Calculated properties

Sc5Pt4In (P4/mmm); vdW-DF (remark: doubtful); density of states within about 0.2 eV of the Fermi level: 0.651 states/eV per atom
UPt4Cu (F-43m); DFT-HSE06 (remark: doubtful: the cells may be in different spin or electronic states, so their differences needn't come from the stated change); density of states within about 0.2 eV of the Fermi level: 0.529 states/eV per atom
Co2CuAl4 (R-3m), at the lattice parameters of Ir2CuAl4; DFT-PBEsol; density of states within about 0.2 eV of the Fermi level: 0.424 states/eV per atom
Ta2VMo5 (I4/mmm); DFT-r2SCAN; density of states within about 0.2 eV of the Fermi level: 0.509 states/eV per atom; shear modulus (Hill average): 97.33 GPa; Young's modulus (Hill average): 258.2 GPa; elastic constant C11: 367.6 GPa; elastic constant C12: 220.9 GPa; elastic constant C13: 156.6 GPa
MnCo2Al5 (I4/mmm); DFT-PBEsol; density of states within about 0.2 eV of the Fermi level: 0.418 states/eV per atom; spin polarisation near the Fermi level: 37.36 %; largest spin moment on one atom: 2.120 μB; magnetocrystalline anisotropy (positive for an easy axis): 0.002 meV/atom; magnetocrystalline anisotropy per volume (positive for an easy axis): 0.026 MJ/m³; orbital moment of the most magnetic element: 0.010 μB
Zr3AlC (Pm-3m); DFT-r2SCAN; density of states within about 0.2 eV of the Fermi level: 0.421 states/eV per atom
Ru3Ni5 (Cmmm); DFT-PBEsol; density of states within about 0.2 eV of the Fermi level: 1.585 states/eV per atom
Al3Mo2Cu (P4/mmm), +2% isotropic strain within the (001) plane; TASK; density of states within about 0.2 eV of the Fermi level: 0.474 states/eV per atom
Zr5MoSi4 (P4/m); mBEEF; density of states within about 0.2 eV of the Fermi level: 0.467 states/eV per atom
Ni2AgAl3 (P3m1); r2SCAN+SOC; density of states within about 0.2 eV of the Fermi level: 0.413 states/eV per atom
Zr5Ru4In (P4/mmm), +2.4% uniaxial strain parallel to [100]; DFT-PBEsol (remark: doubtful); density of states within about 0.2 eV of the Fermi level: 0.377 states/eV per atom
Hf3S5Te (P3m1), +1.2% isotropic strain within the (0001) plane; r2SCAN+rVV10; density of states within about 0.2 eV of the Fermi level: 0.190 states/eV per atom